Ru2Pt (C2/c, #15) / PBEsol+DMFT / max. long-lived d moment (PM state): 0.136 Bohr magnetons / instantaneous d-shell moment (maximum over sites): 1.600 Bohr magnetons / quasiparticle mass enhancement: 1.164
HfTiW6 (Cmmm, #65) / PBEsol+DMFT / max. long-lived d moment (PM state): 0.090 Bohr magnetons / instantaneous d-shell moment (maximum over sites): 1.581 Bohr magnetons / quasiparticle mass enhancement: 1.021
Fe2NiTe3 (R-3c, #167) / PBEsol+DMFT / max. long-lived d moment (PM state): 0.670 Bohr magnetons / instantaneous d-shell moment (maximum over sites): 1.812 Bohr magnetons / quasiparticle mass enhancement: 1.719
NiPtF6 (R-3, #148) / PBEsol+DMFT / max. long-lived d moment (PM state): 1.907 Bohr magnetons / instantaneous d-shell moment (maximum over sites): 1.935 Bohr magnetons
LiTcF6 (Fm-3m) / PBEsol+DMFT / max. long-lived d moment (PM state): 1.795 Bohr magnetons / instantaneous d-shell moment (maximum over sites): 2.136 Bohr magnetons
KCo2P2 (I4/mmm, #139) / PBEsol+DMFT / max. long-lived d moment (PM state): 0.083 Bohr magnetons / instantaneous d-shell moment (maximum over sites): 1.391 Bohr magnetons / quasiparticle mass enhancement: 1.207
Ba2ZrNbO6 (Fm-3m, #225), at a pressure of 2 GPa / PBEsol+DMFT / max. long-lived d moment (PM state): 0.259 Bohr magnetons / instantaneous d-shell moment (maximum over sites): 1.458 Bohr magnetons / quasiparticle mass enhancement: 1.254
TiIrAl4 (Cmmm, #65) / PBEsol+DMFT / max. long-lived d moment (PM state): 0.314 Bohr magnetons / instantaneous d-shell moment (maximum over sites): 1.651 Bohr magnetons / quasiparticle mass enhancement: 1.179
AgCuCl6 (R-3, #148) / PBEsol+DMFT / max. long-lived d moment (PM state): 0.004 Bohr magnetons / instantaneous d-shell moment (maximum over sites): 0.296 Bohr magnetons
Ni5SnSb (P4/mmm, #123) / PBEsol+DMFT / max. long-lived d moment (PM state): 0.069 Bohr magnetons / instantaneous d-shell moment (maximum over sites): 0.982 Bohr magnetons / quasiparticle mass enhancement: 1.389
BVO4 (I41/amd) / PBEsol+DMFT / max. long-lived d moment (PM state): 0.040 Bohr magnetons / instantaneous d-shell moment (maximum over sites): 1.464 Bohr magnetons
Tl2MnSnSe4 (I-42m, #121) / PBEsol+DMFT / max. long-lived d moment (PM state): 4.799 Bohr magnetons / instantaneous d-shell moment (maximum over sites): 4.820 Bohr magnetons